Computed values

Task: estimate the r2SCAN+rVV10 result for CsErCdTe3 (space group #63).
Answer: r.m.s. amplitude of vibration of cesium parallel to the a axis at 298 K 0.150 angstrom, RMS atomic displacement (Cs, b axis, 298 K) 0.144 angstrom, root mean square atomic displacement (Cs, ∥ c, 298 K) 0.182 angstrom, r.m.s. amplitude of vibration of erbium parallel to the a axis at 298 K 0.103 angstrom, RMS atomic displacement (Er, b axis, 298 K) 0.133 angstrom and root mean square atomic displacement (Er, ∥ c, 298 K) 0.106 angstrom

Q: What does r2SCAN+rVV10 give for KAlBr4 (space group #52)?
A: The r.m.s. amplitude of vibration of bromine parallel to the a axis at 298 K is 0.178 angstrom, the RMS atomic displacement (Br, b axis, 298 K) is 0.204 angstrom and the root mean square atomic displacement (Br, ∥ c, 298 K) is 0.191 angstrom.

Task: estimate the r2SCAN result for Mg3Ti2O7 (space group Cmc21).
Answer: r.m.s. amplitude of vibration of magnesium parallel to the a axis at 298 K 0.086 angstrom, RMS atomic displacement (Mg, b axis, 298 K) 0.081 angstrom, root mean square atomic displacement (Mg, ∥ c, 298 K) 0.079 angstrom, r.m.s. amplitude of vibration of titanium parallel to the a axis at 298 K 0.064 angstrom, RMS atomic displacement (Ti, b axis, 298 K) 0.065 angstrom and root mean square atomic displacement (Ti, ∥ c, 298 K) 0.062 angstrom

Q: What does r2SCAN give for Ca2PtGaO6 (space group #14)?
A: The r.m.s. amplitude of vibration of calcium parallel to the a axis at 298 K is 0.080 angstrom, the RMS atomic displacement (Ca, b axis, 298 K) is 0.077 angstrom, the root mean square atomic displacement (Ca, ∥ c, 298 K) is 0.081 angstrom, the r.m.s. amplitude of vibration of platinum parallel to the a axis at 298 K is 0.051 angstrom, the RMS atomic displacement (Pt, b axis, 298 K) is 0.051 angstrom and the root mean square atomic displacement (Pt, ∥ c, 298 K) is 0.050 angstrom.

Q: What does r2SCAN give for RbEr2Cu3S5 (space group #63)?
A: The r.m.s. amplitude of vibration of rubidium parallel to the a axis at 298 K is 0.127 angstrom, the RMS atomic displacement (Rb, b axis, 298 K) is 0.117 angstrom, the root mean square atomic displacement (Rb, ∥ c, 298 K) is 0.115 angstrom, the r.m.s. amplitude of vibration of erbium parallel to the a axis at 298 K is 0.080 angstrom, the RMS atomic displacement (Er, b axis, 298 K) is 0.091 angstrom and the root mean square atomic displacement (Er, ∥ c, 298 K) is 0.079 angstrom.

Q: What does r2SCAN give for TbNiGa2 (space group #63)?
A: The r.m.s. amplitude of vibration of gallium parallel to the a axis at 298 K is 0.083 angstrom, the RMS atomic displacement (Ga, b axis, 298 K) is 0.100 angstrom and the root mean square atomic displacement (Ga, ∥ c, 298 K) is 0.074 angstrom.

Task: estimate the r2SCAN result for BaTa2O6 (space group #55).
Answer: r.m.s. amplitude of vibration of barium parallel to the a axis at 298 K 0.090 angstrom, RMS atomic displacement (Ba, b axis, 298 K) 0.147 angstrom, root mean square atomic displacement (Ba, ∥ c, 298 K) 0.070 angstrom, r.m.s. amplitude of vibration of tantalum parallel to the a axis at 298 K 0.059 angstrom, RMS atomic displacement (Ta, b axis, 298 K) 0.060 angstrom and root mean square atomic displacement (Ta, ∥ c, 298 K) 0.058 angstrom

Task: estimate the r2SCAN+rVV10 result for GaGeS (space group #166).
Answer: root mean square atomic displacement (Ga, ∥ c, 298 K) 0.111 angstrom, root-mean-square displacement of gallium perpendicular to the c axis at 298 K 0.102 angstrom, root mean square atomic displacement (Ge, ∥ c, 298 K) 0.107 angstrom, root-mean-square displacement of germanium perpendicular to the c axis at 298 K 0.109 angstrom, root mean square atomic displacement (S, ∥ c, 298 K) 0.119 angstrom and root-mean-square displacement of sulfur perpendicular to the c axis at 298 K 0.097 angstrom

Q: What does r2SCAN give for gamma-Li3VO4?
A: The r.m.s. amplitude of vibration of lithium parallel to the a axis at 298 K is 0.109 angstrom, the RMS atomic displacement (Li, b axis, 298 K) is 0.108 angstrom, the root mean square atomic displacement (Li, ∥ c, 298 K) is 0.122 angstrom, the r.m.s. amplitude of vibration of vanadium parallel to the a axis at 298 K is 0.076 angstrom, the RMS atomic displacement (V, b axis, 298 K) is 0.075 angstrom and the root mean square atomic displacement (V, ∥ c, 298 K) is 0.077 angstrom.

Q: What does r2SCAN give for MgZr4O9 (space group #12)?
A: The r.m.s. amplitude of vibration of oxygen parallel to the a axis at 298 K is 0.073 angstrom, the RMS atomic displacement (O, b axis, 298 K) is 0.074 angstrom and the root mean square atomic displacement (O, ∥ c, 298 K) is 0.070 angstrom.

Task: estimate the r2SCAN result for Ag2PO3F (space group #15).
Answer: r.m.s. amplitude of vibration of oxygen parallel to the a axis at 298 K 0.147 angstrom, RMS atomic displacement (O, b axis, 298 K) 0.157 angstrom, root mean square atomic displacement (O, ∥ c, 298 K) 0.166 angstrom, r.m.s. amplitude of vibration of fluorine parallel to the a axis at 298 K 0.188 angstrom, RMS atomic displacement (F, b axis, 298 K) 0.180 angstrom and root mean square atomic displacement (F, ∥ c, 298 K) 0.153 angstrom

Task: estimate the r2SCAN+rVV10 result for NaC6O2Br4 (space group #14).
Answer: r.m.s. amplitude of vibration of sodium parallel to the a axis at 298 K 0.128 angstrom, RMS atomic displacement (Na, b axis, 298 K) 0.142 angstrom, root mean square atomic displacement (Na, ∥ c, 298 K) 0.231 angstrom, r.m.s. amplitude of vibration of carbon parallel to the a axis at 298 K 0.111 angstrom, RMS atomic displacement (C, b axis, 298 K) 0.142 angstrom and root mean square atomic displacement (C, ∥ c, 298 K) 0.131 angstrom